First-principles data

At the GGA-PBEsol level, Cu₃BiSe₄ in C2/m shows a wavenumber of the lowest-lying optical phonon at the Brillouin zone centre (negative if imaginary) of 20.91 cm^-1. At the SevenNet-0 (machine-learned potential) level, La4Ga2O in I4/mmm shows a wavenumber of the lowest-lying optical phonon at the Brillouin zone centre (negative if imaginary) of -91.28 cm^-1. According to r²SCAN, gallium niobate in F4̄3m has a wavenumber of the lowest-lying optical phonon at the Brillouin zone centre (negative if imaginary) of 12.58 cm^-1, an average high-frequency dielectric constant of 2.351, a directionally averaged long-wavelength refractive index of 1.533 and a n_e − n_o of 0.000. At the r²SCAN level, Mn₂FeMoO₆ in R3 (remark: doubtful) shows a wavenumber of the lowest-lying optical phonon at the Brillouin zone centre (negative if imaginary) of 149.6 cm^-1. At the optB88-vdW level, niobium disulphide in R3m (on the lattice of NbSe2) shows a wavenumber of the lowest-lying optical phonon at the Brillouin zone centre (negative if imaginary) of 175.6 cm^-1. According to r²SCAN, HfTi₂O in Cmmm has a wavenumber of the lowest-lying optical phonon at the Brillouin zone centre (negative if imaginary) of 155.8 cm^-1, a λ_ep of 0.300 and a 300 K electron mean free path of 6.920 nm. At the PET-OMat-S (machine-learned potential) level, rutile VO2 in P42/mnm (-1% uniaxial strain along [110]) (remark: doubtful: it relaxed to a cell whose proportions differ from the given one's by over 8%) shows a wavenumber of the lowest-lying optical phonon at the Brillouin zone centre (negative if imaginary) of 171.6 cm^-1. At the r²SCAN level, potassium tantalum oxide in Pm3̄m (+2% uniaxial strain along [111], other dimensions held) shows a wavenumber of the lowest-lying optical phonon at the Brillouin zone centre (negative if imaginary) of -111.8 cm^-1. At the HSE06 level, PbRuTeO₆ in P312 (-1% biaxial strain in the (0001) plane) shows a wavenumber of the lowest-lying optical phonon at the Brillouin zone centre (negative if imaginary) of 69.71 cm^-1. According to BLYP, Cs₃PS₃ in R3m (remark: doubtful: it relaxed to a cell whose proportions differ from the given one's by over 8%) has a wavenumber of the lowest-lying optical phonon at the Brillouin zone centre (negative if imaginary) of 21.10 cm^-1. At the MACE-MPA-0 (machine-learned potential) level, AgGa2AsS2 in I-4m2 (at 1 GPa) shows a wavenumber of the lowest-lying optical phonon at the Brillouin zone centre (negative if imaginary) of 45.93 cm^-1. At the GGA-PBEsol level, YZn₅Sb in P4/mmm shows a wavenumber of the lowest-lying optical phonon at the Brillouin zone centre (negative if imaginary) of -51.31 cm^-1.